Calculated properties

C-decorated (0001) Σ7 twist GB in HCP Ru, 0.75 solute atoms per nm² | GGA-PBEsol (remark: the same calculation in r2SCAN missed its lab check) | lowest segregation energy E_seg,min with respect to the most stable solute site in bulk Ru (negative if bound): -1.35 eV
clean Si(100)-p(2×2) surface with asymmetric dimers, C atom (bonded to 3 H and N; one of 8 alike) of intact adsorbed Zr(NMe2)4, coverage 0.85 per nm² | r2SCAN ΔSCF on r2SCAN+rVV10 geometries (remark: not checked against measurements) | C 1s core-level shift relative to C bonded to 3 H and N in gas-phase Zr(NMe2)4: 0.15 eV | initial-state effect on the C 1s XPS shift from C bound to 3 H and N in the free Zr(NMe2)4 molecule: 1.53 eV | final-state (screening) part of the C 1s shift (relative to C bonded to 3 H and N in gaseous Zr(NMe2)4): -1.38 eV
the gas-phase abstraction Ni(dmap)2 + H → Ni(CH3N(CH3)CH2CH(CH2)O)(dmap) + H2, dmap: 1-dimethylamino-2-propoxide | PW6B95-D3(BJ)//ωB97X-D3(BJ) (remark: the same calculation in ωB97M-V missed its lab check on transition metals' reaction enthalpies) | molar reaction enthalpy Δ_rH at T = 298 K: -6.5 kJ mol⁻¹
alpha-Si3N4 in #159, substitutional Au on the Si site, on the 6c site with 4 N neighbours at a mean 1.74 Å | HSE (remark: spin-orbit coupling matters here, and is left out; less sure for a partly filled d or f shell; the host's gap may be too narrow) | ε(+1/0) − E_v: 0.58 eV | E_c − ε(+1/0): 5.55 eV | ε(0/-1) − E_v: 1.73 eV | E_c − ε(0/-1): 4.40 eV | ε(-1/-2) − E_v: 2.74 eV | E_c − ε(-1/-2): 3.39 eV
clean Pt(111) surface after uptake of 5.0 H atoms/nm², 0.80 nm² cell | r2SCAN+rVV10 (remark: r2SCAN+rVV10's magnetism here may be an artefact) | mean Bader charge before modification of surface Pt bonded to 1 H of the added atoms: -0.05 e | mean net atomic charge (Bader) after modification, surface Pt with 1 added H neighbours: -0.02 e | pre-modification average Pt–Pt back-bond distance (bonds that remain unbroken) at surface Pt sites that bind 1 added H: 2.782 Å | mean interatomic distance along intact Pt–Pt back bonds in the modified surface, for surface Pt binding 1 added H: 2.800 Å
bare CoSi2(111), ending in a Si-Co-Si trilayer, surface Co atom (bonded to 7 Si, and to Mo of the adsorbate; 0.5 Å below the adsorbate-free surface's top heavy atom) beside intact adsorbed MoO2Cl2, coverage 0.91 per nm² | r2SCAN on r2SCAN+rVV10 geometries (remark: partly dissociated, with a bond stretched by over 18%) | ground-state QTAIM charge of Co: -0.69 e | q_Bader(Co) with the core hole (hole charge included): -0.50 e
short-circuited Ti(0001)/Pca2_1-HfO2(001)/Ti(0001) heterostructure, 8 cation planes thick, hcp Ti strained to fit the film, abrupt single-domain model, polarization counted from cubic fluorite, planes counted from the interface that the polarization points away from | r2SCAN+rVV10 (remark: not checked against measurements) | avg. cation Bader charge, cation plane no. 7: 2.62 e | avg. cation Bader charge, cation plane no. 8: 1.71 e
reaction MoO2F2(g) + SiH(CH3)3(g) → Mo(s) + SiF2(g) + 2 CO(g) + 7/2 H2(g) + CH3(g) | ωB97M(2) with measured sublimation enthalpies (remark: the same calculation in ωB97M-V missed its lab check) | ΔH_r at 298 K: 4.77 eV
gaseous Zn(NH2)2⁻, doublet, anion of: diamidozinc | ωB97X-D3(BJ) (remark: the ion is at best metastable) | zero-point energy: 1.308 eV | lowest harmonic wavenumber ν̃_min: 72 cm^-1 | highest vibrational frequency in the harmonic approximation: 3595 cm^-1
amorphous Al2O3 with 7.2 OH per nm², reaction C2H5O* + H2 → C2H6O + H* at a full inhibitor layer of iodoethane (bound by EtI + H* → C2H5* + HI; 4.5 per nm²), 1.11 nm² cell | r2SCAN+rVV10 (remark: one patch of a glass that a learned potential made; the slab has a lower form) | zero-point energy of the transition state less that of the separated reactants: 0.15 eV
erbium-doped GaN, hexagonal BN-like polymorph with planarity enforced, 33.3% cation-site doping, stress-free, one quasi-random Ga32Er16N48 cell | r2SCAN+rVV10 (remark: not checked against measurements) | relative energy (wurtzite phase = 0): 250.3 meV per formula unit
cleavage of the Si–Br bond in Si(SiH3)3–Br (a cluster model of halogen-etched silicon) by HF in aqueous solution, 2 further explicit waters, etchant at 1 mol/L, associative path | ωB97M-V/SMD//B3LYP-D4 (remark: this method missed its lab check) | ΔG of the reactant complex vs. separated reactants (25 °C): 27.2 kJ mol⁻¹ | first transition-state free energy with respect to infinitely separated reactants (silicon–fluorine bond formation and hydrogen transfer, 25 °C): 31.6 kJ mol⁻¹ | G_rel of the intermediate (adduct, 25 °C, separated reactants as reference): 12.4 kJ mol⁻¹ | relative Gibbs energy of TS2 (Si-Br cleavage and H transfer, 25 °C, separated reactants = 0): 43.7 kJ mol⁻¹ | ΔG(separated reactants → product complex) at 25 °C: -0.1 kJ mol⁻¹
a-SiO2 with an OH site density of 4.1 sites/nm², reaction O-H* + acetone → O-(acetone·H)*, 1.45 nm² cell | optB88-vdW//r2SCAN+rVV10 (remark: not checked against measurements; one patch of a glass that a learned potential made; the slab has a lower form) | reaction energy from the separated reactants to the adsorbed products, with the surface annealed: -0.57 eV
hydroxylated wurtzite ZnO(0001), with 5.6 bridging OH per nm², surface O atom (bonded to H and 2 Zn; accepting an H bond from O; 0.2 Å above the adsorbate-free surface's top heavy atom) beside reacted H2S (split into SH (on Zn) and H (on O)), coverage 0.92 per nm² | r2SCAN on r2SCAN+rVV10 geometries (remark: the slab has an unscreened polarization field; other products may be lower) | ground-state QTAIM charge of O: -1.28 e | q_Bader(O) with the core hole (hole charge included): -0.81 e
amorphous In-Ga-Zn oxide (In:Ga:Zn = 4:2:3), In atom (bonded to 5 O; 3.85 Å from the defect) at interstitial H (charge -1; as H on metal; nearest metals In at 1.9 Å, In at 2.1 Å, In at 3.0 Å, Zn at 3.3 Å and Ga at 3.6 Å) | HSE06 on r2SCAN geometries (remark: such values missed their lab check, which had only other elements; a learned potential made the glass; usually not the lowest form at this charge; the sign means little, as η is near 1) | ¹¹⁵In quadrupolar coupling constant C_Q: 90 MHz
RhH(PF3)2 on Si-terminated RhSi(011) in the MnP structure, indexed with b < a < c | rev-vdW-DF2 (remark: this method missed its lab check) | formation energy referenced to solid Rh and gas-phase HF, PH3 and H2: -5.87 eV